First-principles data

r²SCAN+rVV10 predicts that N dopant on the O site at the 180° (100) domain wall in orthorhombic Pca2_1 ZrO2 (with the tetragonal pattern reversed and the polar layers in register, charge -1, defect at (0.25, 0.75, 0.25) of the non-polar parent's cell, 3-fold O site, one defect per 51 Å² of wall) (remark: not checked against measurements; uncorrected for its images' field, which can attract the wall) has a magnitude of the defect energy difference between the two domains of 0.000 eV. r²SCAN on r²SCAN+rVV10 geometries predicts that a protonic defect bonded to O at the (010) 180° domain wall of ferroelectric orthorhombic Hf0.5Zr0.5O2 (space group Pca2₁) (tetragonal pattern preserved, polar layers aligned, layered cation ordering along c, charge state +1, defect at (0.25, 0.75, 0.25) in the nonpolar parent cell, 3-fold coordinated O site, one defect per 53 Å² of wall area) (remark: not checked against measurements; the proton changes its anion as the wall passes; uncorrected for its images' field, which can attract the wall) has a magnitude of the defect energy difference between the two domains of 0.022 eV. HSE06 on r²SCAN+rVV10 geometries gives N dopant on the O site at the 180° (100) domain wall in orthorhombic Pca2_1 Hf0.5Zr0.5O2 (with the tetragonal pattern reversed and the polar layers in register, cations ordered in planes that alternate along c, charge -1, defect at (0.25, 0.75, 0.25) of the non-polar parent's cell, 3-fold O site, one defect per 51 Å² of wall) (remark: not checked against measurements; uncorrected for its images' field, which can attract the wall) a magnitude of the defect energy difference between the two domains of 0.006 eV. PBEsol on r²SCAN+rVV10 geometries gives a protonic defect bonded to O at the (100) 180° domain wall of ferroelectric orthorhombic ZrO2 (space group Pca2₁) (tetragonal order parameter of equal sign on both sides, polar layers in registry, charge q = +1, defect at (0.25, 0.75, 0.25) referred to the nonpolar parent cell, O site (CN 3), 51 Å² of wall per defect) (remark: not checked against measurements; uncorrected for its images' field, which can attract the wall) a magnitude of the defect energy difference between the two domains of 0.005 eV. PBEsol on r²SCAN+rVV10 geometries predicts that a vacant O site at the 180° domain wall lying in the (100) plane of the polar o-phase (Pca2₁) of HfO2 (tetragonal order parameter of equal sign on both sides, polar layers in registry, charge q = 0, defect at (0.25, 0.25, 0.25) referred to the nonpolar parent cell, O site (CN 4), 51 Å² of wall per defect) (remark: not checked against measurements) has a magnitude of the defect energy difference between the two domains of 0.003 eV. PBEsol on r²SCAN+rVV10 geometries gives La substituting for Hf paired with an O vacancy at the 180° domain wall on (110) in polar orthorhombic (Pca2₁) HfO2 (with the tetragonal pattern reversed and the polar layers in register, charge +1, defect at (0, 0, 0) and (0.25, -0.25, 0.25) of the non-polar parent's cell, 3-fold O site, one defect per 73 Å² of wall) (remark: not checked against measurements; uncorrected for its images' field, which can attract the wall) a magnitude of the defect energy difference between the two domains of 0.000 eV. LDA on r²SCAN+rVV10 geometries predicts that an interstitial O at the 180° domain wall on (010) in polar orthorhombic (Pca21) Hf0.5Zr0.5O2 (Pbca-like DW, reversed tetragonal mode, in-register polar layers, c-layered cations, q = -2, defect at nonpolar parent position (0, 0, 0.5), ADW = 53 Å² per defect) (remark: not checked against measurements; the defect partly reverses its neighbours; the defect changes its form as the wall passes; uncorrected for its images' field, which can attract the wall) has a magnitude of the defect energy difference between the two domains of 0.001 eV. LDA on r²SCAN+rVV10 geometries predicts that Al dopant on the Zr site at the 180° (100) domain wall in orthorhombic Pca2_1 ZrO2 (with the tetragonal pattern reversed and the polar layers in register, charge -1, defect at (0, 0, 0) of the non-polar parent's cell, one defect per 51 Å² of wall) (remark: not checked against measurements; uncorrected for its images' field, which can attract the wall) has a magnitude of the defect energy difference between the two domains of 0.005 eV. HSE06 on r²SCAN+rVV10 geometries gives La substituting for Hf paired with an O vacancy at the 180° domain wall on (100) in polar orthorhombic (Pca2₁) Hf0.5Zr0.5O2 (tetragonal distortion pattern retained, polar layers in registry, alternating cation planes along [001], q = +1, defect pair at fractional coordinates (0, 0, 0) and (0.25, -0.25, -0.25) of the nonpolar parent, 3-coordinate O site, 51 Å² of wall per pair) (remark: not checked against measurements; uncorrected for its images' field, which can attract the wall) a magnitude of the defect energy difference between the two domains of 0.669 eV. r²SCAN+rVV10 predicts that Ti dopant on the Hf site at the 180° (100) domain wall in orthorhombic Pca2_1 Hf0.5Zr0.5O2 (with the tetragonal pattern reversed and the polar layers in register, cations ordered in planes that alternate along c, charge 0, defect at (0, 0, 0) of the non-polar parent's cell, one defect per 51 Å² of wall) (remark: not checked against measurements) has a magnitude of the defect energy difference between the two domains of 0.001 eV. HSE06 on r²SCAN+rVV10 geometries gives Y substituting for Hf paired with an O vacancy at the 180° domain wall on (100) in polar orthorhombic (Pca2₁) Hf0.5Zr0.5O2 (opposite tetragonal pattern in the two domains, no polar-layer offset, cation species alternating plane by plane along [001], defect complex of charge +1 at fractional coordinates (0, 0, 0) and (-0.25, -0.25, 0.25) of the nonpolar parent phase, 3-fold oxygen site, one complex per 51 Å² of wall) (remark: not checked against measurements; uncorrected for its images' field, which can attract the wall) a magnitude of the defect energy difference between the two domains of 0.010 eV. r²SCAN on r²SCAN+rVV10 geometries predicts that Y substituting for Zr paired with an O vacancy at the 180° domain wall on (010) in polar orthorhombic (Pca2₁) ZrO2 (Pbca-like DW, reversed tetragonal mode, in-register polar layers, q = +1, pair at nonpolar parent positions (0, 0, 0) and (-0.25, -0.25, 0.25), O site (CN = 3), ADW = 54 Å² per pair) (remark: not checked against measurements; uncorrected for its images' field, which can attract the wall; the defect changes its form as the wall passes) has a magnitude of the defect energy difference between the two domains of 0.000 eV.